- Ru(0001) with one hcp-bound O atom per four top-layer Ru atoms (2×2 periodicity), Cl atom (in a molecule with no bond to the surface; bonded to 2 F) of intact adsorbed ClF3, 0.99 nm⁻² coverage: r²SCAN on r²SCAN+rVV10 geometries (remark: partly dissociated, with a bond stretched by over 18%; at best metastable, as a reacted form is lower) Bader atomic charge q(Cl) in the electronic ground state 1.12 e